Simulation summary

PBEsol gives tetragonal Nb5Fe (P4/mmm) ((001)-plane biaxial strain: +0.8%) a mean atomic volume of 16.4 Å^3/atom. r2SCAN+rVV10 gives NbS2 (R-3m) a mean atomic volume of 20.1 Å^3/atom. LDA predicts that tetragonal InY2AlN4 (I-4) has a mean atomic volume of 14.7 Å^3/atom. r²SCAN predicts that trigonal Sn3Pb3Si2 (P3m1) ((0001)-plane biaxial strain: +1%) has a mean atomic volume of 33.8 Å^3/atom.